Formula; Symmetry; System; expt.; Method; Remark; Result
Sc6CuTeSe; P-6; -; -; MACE-MPA-0 (machine-learned potential); -; volume 21 Å³/atom
ordered In0.6Ga0.4P0.4Sb0.6; R3m; (11-20) face, film thickness 4.3 Å; -; r²SCAN+D4; -; ionisation energy 5.3 eV
Ti2VSi6; C222; (0 0 1) face, film thickness 19.4 Å; -; HSE06; doubtful: it includes the strain energy of another functional's geometry; surface energy γ 2.1 J/m^2
Sc3InO2; Pmmn; Cd substituting for In, 1 in 4; -; PET-OMat-S (machine-learned potential); -; energy of substitution 0.4 eV
Cr3Si4; I4/mmm; (1 1 0) face, film thickness 10.7 Å; -; HSE06; -; electron work function 4.3 eV
ZrNi5As; P4/mmm; neutral As-site vacancy, 28-atom supercell; -; HSE12; -; density of states within about 0.4 eV of the Fermi energy 0.161 states/eV per atom
1T-HfTe2; P-3m1; I substituting for Te, 1 in 18; -; rVV10; -; energy of substitution -0.5 eV
Au5Sn; R32; -; -; r²SCAN+D3(BJ)-ATM; -; density of states within about 0.4 eV of the Fermi energy 0.270 states/eV per atom
Na2ScTlCl6; R3; neutral Sc-on-Tl antisite, 40-atom supercell; -; r²SCAN+rVV10; -; "total spin moment m_s of the cell 2 μ_B; largest on-site spin moment 0.684 μ_B"
CsRbHOCl; Cm; (0 1 0) face, film thickness 6.5 Å; -; MACE-MPA-0 (machine-learned potential); doubtful; surface energy γ 0.3 J/m^2
Pd20Te7; R-3; Cl incorporated on the Te sublattice (12-fold site), sublattice concentration 1/14; -; PBEsol; -; energy of substitution 1.7 eV
Hf2NbAl; P4/mmm; neutral Nb-site vacancy, 32-atom supercell; -; r²SCAN; -; "average nearest-neighbor outward relaxation at the defect site -0.007 Å; max. displacement of host atoms 0.090 Å"
Sc3InN4; I4/mmm; (100) surface, 4.5 Å film; -; LDA; -; CBM depth below vacuum 3.0 eV
Ru4Zn2GaGe; P4/mmm; neutral Ge-on-Ru antisite, 32-atom cell, from the pure elements; -; HSE06; doubtful: it includes the strain energy of another functional's geometry; defect formation energy -0.3 eV
WRu12; Im-3; -; -; PBEsol; -; volume 14 Å³/atom
Sc2AuAl3; R-3m; neutral Au-on-Sc antisite, 24 atoms per supercell, pure elements as reference; -; PBEsol; -; defect formation energy 1.1 eV
Ga3Al2N2Sb3; Cm; (0 1 0) face, film thickness 3.8 Å; -; LDA; -; CBM depth below vacuum 3.8 eV
MoVSe4; Pmma; Bi incorporated on the Se sublattice (next to 1 Mo and 2 V), sublattice concentration 1/16; -; r²SCAN; doubtful: it includes the strain energy of another functional's geometry; energy of substitution 1.8 eV
CsKCa2Bi2; P4mm; -; -; r²SCAN; -; "elastic stiffness constant C44 4.14 GPa; ν (Hill average) 0.301; longitudinal wave velocity of the polycrystalline aggregate 2.558 km s⁻¹; aggregate shear-wave velocity V_S 1.365 km s⁻¹; Debye temperature (elastic) 129.1 K"
ordered Ga0.875Al0.125Te0.5Se0.5; P3m1; Pb incorporated on the Ga sublattice (site 5 of 7), sublattice concentration 1/21; -; r²SCAN+rVV10; doubtful; "total spin moment m_s of the cell 0.250 μ_B; largest on-site spin moment 0.041 μ_B"
IrNiSi4; R-3m; Zn incorporated on the Si sublattice (4-fold site), sublattice concentration 1/16; -; LDA; -; density of states within about 0.4 eV of the Fermi energy 0.274 states/eV per atom
Sc4GaC2Sb; P-6m2; (11-20) face, film thickness 8.3 Å; -; r²SCAN+SOC; -; density of states within about 0.2 eV of the Fermi energy 0.336 states/eV per atom
Sr2Zn3InGe4; P-4m2; Si incorporated on the Ge sublattice (site 3 of 3), 25% Si doping; -; r²SCAN; -; density of states within about 0.4 eV of the Fermi energy 0.204 states/eV per atom
HfGeSi2O8; Cmm2; (0 1 0) face, film thickness 9.5 Å; -; PBEsol; -; CBM depth below vacuum 4.7 eV
HfI3; P-31m; neutral Hf vacancy, 24-atom cell; -; vdW-DF3-opt1; -; "calculated widest DOS gap near the Fermi level E_F 0.887 eV; calculated energy gap between occupied and unoccupied states 0.887 eV"
SrCa3Rh; P-1; (0 0 1) face, film thickness 14.1 Å; -; r²SCAN; -; electron work function 2.6 eV
CuI; P-3m1; Te substituting for I, 1 in 18; undoped CuI (sphalerite, F-43m): band gap 2.95 eV (298 K, direct); TASK; -; "calculated widest DOS gap near the Fermi level E_F 2.673 eV; calculated energy gap between occupied and unoccupied states 0.000 eV"
Sr2Ni3; Immm; -; -; BLYP; -; formation enthalpy -0.1 eV/atom
V2Nb3Ta2C7; R3m; -; -; r²SCAN+SOC; doubtful: it includes the strain energy of another functional's geometry; formation enthalpy -0.6 eV/atom
Nb2W5C2N5; P-6m2; Zr incorporated on the W sublattice (site 1 of 3), 20% Zr doping; -; WC; -; density of states within about 0.4 eV of the Fermi energy 0.291 states/eV per atom
Ag12In6Sn; R-3; neutral In vacancy, 38-atom cell; -; optB88-vdW; -; density of states within about 0.4 eV of the Fermi energy 0.344 states/eV per atom
ordered Hf0.75Ti0.25O2; Pm; -; -; evGW@r²SCAN; -; "calculated widest DOS gap near the Fermi level E_F 4.532 eV; calculated energy gap between occupied and unoccupied states 4.532 eV"